Simulation summary

We ran transition-state theory on r²SCAN on r²SCAN+rVV10 geometries on one Kr atom in a-TiSi2O6 (remark: not checked against measurements; a learned potential made the glass; uncertain by an order of magnitude or more; a real film may be far more permeable) and found that its base-10 logarithm of the dilute-gas permeability P in mol/(m s Pa) at 25 °C, median across 5 cells is -53.7, its base-10 logarithm of the dilute-gas permeability P in mol/(m s Pa) at 200 °C, median across 5 cells is -39.2, its base-10 logarithm of the dilute-gas permeability P in mol/(m s Pa) at 400 °C, median across 5 cells is -31.8 and its base-10 logarithm of the dilute-gas permeability P in mol/(m s Pa) at 900 °C, median across 5 cells is -24.3.

When a complex of the C self-interstitial and a Mg substitutional in cubic diamond (C) (charge -1, spin 1/2, about Cs symmetry, nucleus: C with 4 C at 1.38 to 1.55 Å, 1.38 Å from the atom with the most spin) is calculated with r²SCAN on HSE06 geometries, the Voronoi spin population of the atom is -0.004 electrons.

We ran PBEsol on HSE06 geometries on B on Al's site next to Li on Al's site in wurtzite AlN in P63mc (charge 0, spin 1, about C1 symmetry, nucleus: Al with 4 N at 1.87 to 1.96 Å, 1.96 Å from the atom with the most spin) and found that its ²⁷Al CQ is 5.49 MHz and its Voronoi spin population of the atom is 0.001 electrons.

We ran RPBE//r²SCAN+rVV10 on the reaction Zr* + CH3CN(g) → Zr(CH3CN)* at a top Zr atom (originally bonded to 6 F; already out on the surface, 6.4 Å from its lattice site) on F-terminated m-ZrO2(-111) (18.0 F nm⁻²) (with surface reconstruction, 1.33 nm² surface cell) (remark: not checked against measurements; includes a rearrangement of the surface; the surface has many rebuilt forms, and lower ones may exist; the surface is metastable, as it has a lower form) and found that its reaction energy of the ligand's uptake is -0.12 eV.

We ran r2SCAN on tin at the coincidence-lattice interface between Ru(0001) and the O-terminated (0001) face of α-quartz SiO2 (substitutional solute on the Ru sublattice at 0.7 Å from the interfacial plane, 0.82 nm² per solute, 13:4 supercell matching, rotation 13.9°, in-plane strain in SiO2 of -0.9% and -0.9%) (remark: not checked against measurements; an idealized interface, with no sites tried inside the SiO2) and found that its ΔE_seg (bulk Ru substitutional reference, negative = exothermic segregation) is -1.23 eV.

When the reaction O-H* + ZrCp(NMe2)3 → O-Zr(NMe2)3* + CpH (first ligand exchange) on α-cristobalite SiO2(101) surface with 4.9 single silanol groups/nm² (lateral cell size 1.63 nm²) is calculated with rev-vdW-DF2//r²SCAN+rVV10 (remark: not checked against measurements), the reactant Ead (negative for exothermic adsorption) is -0.98 eV and the reaction energy from separated reactants to separated products at the most favorable site found is -0.91 eV.

We ran harmonic transition-state theory on rev-vdW-DF2 on the elementary step Mo(NH2)(CO)4* → Mo(NH2)(CO)3* + CO* on the Mo/N termination of β-Mo2N(001) (remark: this method missed its lab check on barriers; a ligand is bound by another atom than usual; the barrier may be far too high, as the path may not begin at the reactant's lowest pose) and found that its log10 k_fwd (s⁻¹) at 200 °C is 8.7, its log10 k_fwd (s⁻¹) at 300 °C is 9.6 and its log10 k_fwd (s⁻¹) at 400 °C is 10.2.

We ran r2SCAN on a Zn atom (with a share of the trapped electrons; neighbours O at 1.99, 2.01 and 2.13 Å; nearest metal Zn at 2.48 Å; 1.72 Å from the defect) at an O vacancy holding one H (charge -1; as H on metal; the missing O was bonded to 4 Zn; nearest metals Zn at 1.6 Å, Zn at 1.7 Å, Zn at 1.7 Å, Zn at 2.2 Å and Zn at 3.5 Å) in amorphous Ga-Zn-O with Ga:Zn = 1:5 (remark: such values missed their lab check; a learned potential made the glass; metals trap two of the electrons, and in HSE06 such forms are almost never as stable as charge +1) and found that its ⁶⁷Zn C_Q is 17.9 MHz and its ηQ is 0.71.